Task: estimate the rev-vdW-DF2 result for C adlayer on the Al-terminated Al<sub>3</sub>Ti(110) surface (lateral cell area: 1.4 nm²) (remark: the surface itself rearranges; lies above a mixture of thinner and denser layers in rev-vdW-DF2; may be far too high, as forms that rebuild the surface were set aside).
Answer: Φ at 8.6 adsorbates per nm² 4.08 eV

Task: estimate the PBE0-D3(BJ)//ωB97X-D3(BJ) result for the gas-phase dissociative ionization e⁻ + Ti(C5Me5)(OMe) → Ti(C5Me5) + OCH3⁺ (rearranged) + 2 e⁻ (remark: not checked against measurements; a ground state's spin is unsure).
Answer: thermodynamic threshold energy at 0 K 12.19 eV

Q: What does LAK on r²SCAN geometries give for an O atom (bonded to 1 Ga and 3 Zn; 3.55 Å from the defect) at an O vacancy (charge 0; the missing O was bonded to 1 In, 1 Ga and 1 Zn; nearest metals In at 1.6 Å, Ga at 1.6 Å, Zn at 2.7 Å, Zn at 3.1 Å and Ga at 3.4 Å) in InGaZnO<sub>4</sub> in the amorphous state (remark: such values missed their lab check; a learned potential made the glass)?
A: The C_Q (e²qQ/h) of ¹⁷O is 1.44 MHz.

Task: estimate the PBEsol on HSE06 geometries result for N incorporated on the O sublattice neighboring F incorporated on the O sublattice in monoclinic HfO<sub>2</sub> (charge -1, spin 1/2, on the O site with 4 Hf at a mean 2.20 Å and the O site with 3 Hf at a mean 2.08 Å, about C1 symmetry, nucleus: Hf with 7 O at 2.05 to 2.23 Å, 3.38 Å from the atom with the most spin).
Answer: Voronoi atomic spin population ρ 0.037 electrons

Q: What does transition-state theory with Eckart tunneling on r²SCAN-D4//ωB97X-D3(BJ) give for the gas-phase reaction Hf(N(CH3)2)3Cp + SiH3OH → Hf(N(CH3)2)2(OSiH3)Cp + HN(CH3)2 (second reactant: a molecular model of a lone silanol, in its smallest model; surface modeled: silica) (remark: not checked against measurements; overstated, as the saddle lies below the reactants)?
A: The log10 k<sub>HPL</sub> at 100 °C (k in cm³/molecule/s) is -12.8, the log10 k<sub>HPL</sub> at 200 °C (k in cm³/molecule/s) is -13.5, the log10 k<sub>HPL</sub> at 300 °C (k in cm³/molecule/s) is -13.9 and the log10 k<sub>HPL</sub> at 400 °C (k in cm³/molecule/s) is -14.2.

Task: estimate the GGA-PBEsol result for tetragonal P42/nmc ZrO<sub>2</sub> with Sc substituting 6.25% of the cation sites and charge-compensating vacancies on 1.56% of the O sites (epitaxial constraint: polar phase (111), biaxial strain 0%, orientation of lowest energy for this phase, 1 SQS, Zr<sub>30</sub>Sc<sub>2</sub>O<sub>63</sub>) (remark: not checked against measurements).
Answer: shortest pseudocubic lattice parameter 5.069 Å, middle pseudocubic lattice parameter 5.073 Å and pseudocubic long-axis length 5.168 Å

Task: estimate the r²SCAN+rVV10 result for a surface Ir atom (bonded to 9 Ir, and to F of the adsorbate; 1.2 Å below the adsorbate-free surface's top heavy atom) beside adsorbed atomic F on Ir(111), with a quarter layer of O in fcc hollows (2×2) (coverage 0.98 per nm²).
Answer: d<sub>min</sub>(Ir–Ir) 2.69 Å, Ir-Ir bond length (max) 2.74 Å and Ir(surface)-F(adsorbate) bond distance 1.94 Å

Task: estimate the PBE0-D3(BJ)//ωB97X-D3(BJ) result for the entrance-channel complex of the gas-phase Al(CH<sub>3</sub>)<sub>3</sub> + H<sub>2</sub>O<sub>2</sub> → Al(CH<sub>3</sub>)<sub>2</sub>(OOH) + CH<sub>4</sub> protolysis (multiplicity = 1) (remark: not checked against measurements).
Answer: enthalpy change from the free reactants at 298 K -63.0 kJ mol⁻¹